Simulation summary

When H₂Se on a free-standing MoS₂ monolayer (0.72 intact molecules per nm²) is calculated with r2SCAN+rVV10, the min. nonbonded d(Se···S), Se in adsorbate, S in surface is 3.45 Å and the largest-magnitude change in Se-H bond length on adsorption (signed) is 0.004 Å.